First-principles data

Q: What does r2SCAN+D3(BJ) give for a neutral Ag-on-Au antisite (next to 6 Ag and 6 Au) in Au3Ag3In2 (space group P2) (32-atom cell)?
A: The density of electronic states g(E) within roughly 0.4 eV on either side of the Fermi level is 0.276 states/eV per atom.

Q: What does DFT (PBEsol) give for rhombohedral Sn8KRbP6O24 (space group R3, no. 146)?
A: The enthalpy of formation is -1.9 eV/atom.

Q: What does PET-OMat-S (machine-learned potential) give for Mn substituting for Ti in Hf3TiC4 (space group Cmmm) (1 in 4)?
A: The substitutional energy is 3.1 eV.

Q: What does DFT (PBE) give for rhombohedral ZnAlScO4 (space group R3m, no. 160) (remark: doubtful)?
A: The harmonic average of the effective mass of holes over crystal directions is 1.944 mₑ.

Task: estimate the DFT (PBEsol) result for Ta substituting for W in WMoO6 (space group P4mm) (1 in 4) (remark: doubtful).
Answer: net μ_spin per cell 0.324 μ_B and highest spin moment of any atom 0.022 μ_B

Task: estimate the rSCAN result for CoNi4Cu (space group Cm) (remark: doubtful: it includes the strain energy of another functional's geometry).
Answer: enthalpy of formation 0.1 eV/atom

Task: estimate the HSE06@PBE result for a (010) film of ZrO2 (about 10 Å thick, with Se for the outermost O).
Answer: calculated E_gap 3.0 eV

Q: What does DFT (PBEsol) give for a neutral nitrogen vacancy defect (Vac_N) (site 2 of 4) in monoclinic GeSi2N4 (space group P21/m, no. 11) (28 atoms per supercell) (remark: doubtful)?
A: The net μ_spin per cell is 0.500 μ_B and the highest spin moment of any atom is 0.074 μ_B.

Task: estimate the optB88-vdW result for a neutral palladium vacancy defect (Vac_Pd) (site 1 of 2) in monoclinic PdSeS (space group P21/c, no. 14) (24-atom supercell, referenced to the pure elements) (remark: doubtful: it includes the strain energy of another functional's geometry).
Answer: defect formation energy 1.4 eV

Q: What does HSE06@PBE give for a (0001)-oriented surface of rhombohedral Y2O3 (space group R-3c, no. 167) (12.7 Å thick film)?
A: The conduction band minimum below the vacuum level is 1.0 eV.
Experimentally, Y2O3 (Ia-3) has an electron affinity of 1.84 eV.

Task: estimate the DFT (r2SCAN) result for PbSbAsO6 (space group P312).
Answer: atomic volume 14 Å^3/atom

Q: What does DFT (PBE) give for monoclinic Pt2Zr2Si3Ge (space group Pm, no. 6)?
A: The avg. distance from Si to its 10 NNs is 2.751 Å and the avg. distance from Ge to its 10 NNs is 2.800 Å.

Task: estimate the r2SCAN+rVV10 result for rhombohedral ordered AlAs0.5Sb0.5 (space group R3m, no. 160) (remark: doubtful: it includes the strain energy of another functional's geometry).
Answer: enthalpy of formation -0.4 eV/atom

Q: What does PBE0@PBE give for monoclinic Hf3S4Se2 (space group Cm, no. 8)?
A: The calculated smallest valence-to-conduction band gap at the same k-point is 2.303 eV.

Task: estimate the PET-MAD-S 1.6 (machine-learned potential) result for cadmium substituting for mercury (Cd_Hg) in cubic HgBa (space group Pm-3m, no. 221) (1 in every 16 substituted).
Answer: substitutional energy 0.4 eV

Q: What does DFT (PBEsol) give for monoclinic V2InMnO8 (space group C2/m, no. 12) (remark: doubtful: it includes the strain energy of another functional's geometry)?
A: The enthalpy of formation is -2.1 eV/atom.

Q: What does HSE06@PBE give for a (001)-oriented surface of α-cristobalite SiO2 (space group P41212, no. 92) (5.3 Å thick film)?
A: The conduction band minimum below the vacuum level is 3.9 eV.
As measured, SiO2 (amorphous) has an electron affinity of 0.9 eV (298 K).

Q: What does hybrid DFT (HSE06) give for tetragonal PbCaBa2O (space group P4/mmm, no. 123)?
A: The calculated E_gap is 0.0 eV.

Q: What does PET-OMat-S (machine-learned potential) give for a (010)-oriented surface of monoclinic PdCoSi2 (space group P21/m, no. 11) (6.6 Å thick film)?
A: The surface formation energy is 1.7 J/m².

Task: estimate the LAK result for a (101)-oriented surface of tetragonal ordered Na2S0.5Se0.5 (space group P4/mmm, no. 123) (7.7 Å thick film) (remark: doubtful: it includes the strain energy of another functional's geometry).
Answer: surface formation energy 0.3 J/m²

Q: What does DFT (PBEsol) give for a (100)-oriented surface of orthorhombic RbO (space group Immm, no. 71) (10.4 Å thick film)?
A: The ionization energy is 2.0 eV.

Q: What does DFT-LDA give for a (110)-oriented surface of cubic PbInPtNa (space group F-43m, no. 216) (4.9 Å thick film)?
A: The density of electronic states g(E) within roughly 0.2 eV on either side of the Fermi level is 0.415 states/eV per atom.

Q: What does DFT (PBE) give for Ti substituting for Nb in LaNbO4 (space group I41/a) (1 in 4)?
A: The a-axis lattice constant is 5.415 Å, the lattice parameter c is 11.75 Å, the average distance from the dopant site to its 4 nearest neighbors is 1.852 Å and the ΔV/V (per-atom volumes) is -0.604 %.

Task: estimate the rev-vdW-DF2 result for Ga substituting for Si (site 2 of 5) in Si5C4Ge (space group Cm) (1 in 15) (remark: doubtful: the k-mesh, or the interpolation on it, may be too coarse).
Answer: density of electronic states g(E) within roughly 0.4 eV on either side of the Fermi level 0.049 states/eV per atom